Computed values

vitreous Na2Si2O5, reaction Na-O + NH3 → Na-NH2 + H-O of one molecule with one Na-O bond, at one 2.2 Å bond picked for a low transition state and for a low product, with the attacked Na bonded to 3 O, and the leaving O to 1 Si and 2 Na at angles of 87° and 145° to the bond, before the molecule comes by r2SCAN+rVV10 (remark: a learned potential made the glass) -> Bader charge on the attacked Na atom 0.89 e, atoms-in-molecules (AIM) net charge of the leaving oxygen -1.62 e